Computed values

w-AlN, Li on the Al site, μ_tot(q = -1) = 1 μB, μ_tot(q = -2) = 0 μB; DD-r²SCAN; double acceptor level (-1/-2) above Ev 2.34 eV; double acceptor level (-1/-2) below Ec 4.31 eV
4H-SiC, Sc on the Si site paired with O on the C site, hk configuration, C(h) and Si(k) sites, total magnetic moment 1 μ_B for q = 0 and 0 μ_B for q = -1; HISS (remark: this method missed its lab check); acceptor level (0/-1) above Ev 2.97 eV; acceptor level (0/-1) below Ec 0.71 eV
hafnon (HfSiO4), Ag on the Si site; G0W0 from r²SCAN + r²SCAN relaxation energies (remark: less sure for a partly filled d or f shell; the host's gap may be too narrow; not converged with the cell's size; not checked against measurements); donor level (+1/0) above Ev 1.34 eV; acceptor level (0/-1) above Ev 2.26 eV; double acceptor level (-1/-2) above Ev 3.41 eV; triple acceptor level (-2/-3) above Ev 4.62 eV
monoclinic HfO2 (space group P21/c), vacancy of O next to interstitial H, on the O site with 4 Hf neighbours at a mean 2.20 Å, net spin 0 μB at charge -1 and 1 μB at charge -2; hybrid DFT (HSE06); double acceptor level (-1/-2) above Ev 5.45 eV; double acceptor level (-1/-2) below Ec 0.27 eV
monoclinic ZrO2 (space group P21/c), N on O's site, on the O site with 3 Zr neighbours at a mean 2.09 Å, net spin 0 μB at charge +3 and 1 μB at charge +2, in a metastable form at charge +3; DD-r²SCAN (remark: one charge is never the lowest (negative U); a lower electronic state was found; the host itself traps this carrier about as well); triple donor level (+3/+2) above Ev 0.85 eV; triple donor level (+3/+2) below Ec 5.16 eV
MgO (space group Fm-3m), O vacancy, μ_tot(q = +1) = 1 μB, μ_tot(q = 0) = 0 μB; HISS (remark: this method missed its lab check); donor level (+1/0) above Ev 4.51 eV; donor level (+1/0) below Ec 3.30 eV
amorphous Zn2SiO4 with one added Co atom, most stable site in each amorphous cell, cell-averaged; DD-PBE0 on r²SCAN geometries (remark: not checked against measurements; a learned potential made the glass; charge or spin leaves the guest in some cells; an electronic state is unsure; this method may prefer other sites); transition level (+2/0) above Ev 4.44 eV; acceptor level (0/-1) above Ev 5.31 eV
sinoite (Si2N2O), Cu on the Si site, μ_tot(q = +1) = 4 μB, μ_tot(q = 0) = 3 μB; DFT (r2SCAN) (remark: one charge would lose its carrier to a band; this method missed its lab check); donor level (+1/0) above Ev -0.12 eV; donor level (+1/0) below Ec 5.75 eV
complex of two neighboring C_S defects, one in each S plane, in free-standing single-layer 2H-MoS2; hybrid DFT (HSE06) (remark: such values missed their lab check); donor level (+1/0) above Ev -0.06 eV; donor level (+1/0) below Ec 2.28 eV; (+1/0) charge transition level relative to the vacuum level -6.43 eV; acceptor level (0/-1) above Ev 1.06 eV; acceptor level (0/-1) below Ec 1.16 eV; (0/-1) charge transition level relative to the vacuum level -5.32 eV
an extra Co atom in hydrogenated amorphous silicon carbonitride (SiCN:H) with 21% H, mean over cells' lowest sites; r²SCAN+rVV10 on r²SCAN geometries (remark: not checked against measurements; the glass is a bond-switching model; the guest binds to a flaw of the glass in some cells); double donor level (+2/+1) above Ev 0.07 eV; donor level (+1/0) above Ev 1.53 eV; acceptor level (0/-1) above Ev 1.76 eV
rutile SnO2 (space group P42/mnm), S on O's site, net spin 0 μB at charge +6 and 1 μB at charge +5, in a metastable form at charge +5; DFT (r2SCAN) (remark: it has rearranged away from the named sites; one charge is never the lowest (negative U); the same atoms are lower as another defect; an unsure charge correction; this method missed its lab check); transition level (+6/+5) above Ev 0.66 eV; transition level (+6/+5) below Ec 1.12 eV
zinc-blende ZnSe, Sn on the Zn site, μ_tot(q = +2) = 0 μB, μ_tot(q = +1) = 1 μB; DD-r²SCAN; double donor level (+2/+1) above Ev 1.35 eV; double donor level (+2/+1) below Ec 1.46 eV
α-quartz SiO2 (space group P3221), Zr on Si's site next to interstitial O, net spin 2 μB at charge +2 and 1 μB at charge +1; hybrid DFT (HSE06) (remark: it has rearranged away from the named sites); double donor level (+2/+1) above Ev 0.93 eV; double donor level (+2/+1) below Ec 6.89 eV
MgZn3Se4 (space group P-43m), As on the Se site, alloy with an ordered atomic arrangement; DD-RSH-CAM (remark: a lower state may be missing; a charge may not be stable; an unsure finite-size correction; this method missed its lab check); transition level (+5/+3) above Ev 0.18 eV; transition level (+5/+3) below Ec 3.19 eV
an adatom of Br on free-standing monolayer 2H-MoSe2; r²SCAN+rVV10 with spin–orbit coupling (remark: such values missed their lab check); donor level (+1/0) above Ev -0.18 eV; donor level (+1/0) below Ec 1.64 eV; (+1/0) charge transition level relative to the vacuum level -5.66 eV; acceptor level (0/-1) above Ev 0.74 eV; acceptor level (0/-1) below Ec 0.73 eV; (0/-1) charge transition level relative to the vacuum level -4.74 eV
anatase (TiO2), In on the Ti site; hybrid DFT (HSE06) (remark: the host's gap is unsure; not checked against measurements); double donor level (+2/+1) above Ev 0.96 eV; double donor level (+2/+1) below Ec 2.72 eV; transition level (+1/-1) above Ev 1.06 eV; transition level (+1/-1) below Ec 2.62 eV